compound; symmetry; method; result
C14H12O5S; P-1, #2; r²SCAN+rVV10; "elastic constant (C44) 3.0 GPa; elastic constant (C55) 3.3 GPa; elastic constant (C66) 2.9 GPa; elastic constant (C14) 0.3 GPa; elastic constant (C15) -0.2 GPa; elastic constant (C16) -2.7 GPa"
ScZrRuCu; P4mm; r2SCAN meta-GGA; "field gradient Vzz (Sc) -0.32 ×10²¹ V/m²; field gradient's asymmetry (Sc) 0.00; quadrupole coupling size (Sc) 1.71 MHz; highest NQR line (Sc) 0.367 MHz; field gradient Vzz (Zr) 2.02 ×10²¹ V/m²; field gradient's asymmetry (Zr) 0.00"
MgAuF5; P-1, #2; r2SCAN meta-GGA; "bulk over shear modulus 1.71; longitudinal sound speed 3.52 km/s; transverse sound speed 2.02 km/s; mean sound speed 2.24 km/s; Debye temperature 280 K; minimum lattice thermal conductivity 0.74 W/(m K)"
Ba3(AsO4)2; R-3m, #166; r2SCAN meta-GGA; "electron mass (in the ab plane) 0.47 m_e; electron mass (along c) 0.39 m_e"
YbBr3; R-3, #148; r²SCAN+rVV10; sizes of spin moments (with spin-orbit coupling, Yb) 0.73 μB
LaFeGe3; I4mm, #107; r2SCAN meta-GGA; "interband ε2 (0.5 eV) 41; interband ε2 (0.75 eV) 28; interband ε2 (1 eV) 34; interband ε2 (1.25 eV) 31; interband ε2 (1.5 eV) 28; interband ε2 (2 eV) 23"
BaSrAuSi3; Fmmm, #69; r2SCAN meta-GGA; calculated band gap with spin-orbit coupling 0.00 eV
Ca2MgWO6; I4/m, #87; r2SCAN meta-GGA; density 5.51 g/cm³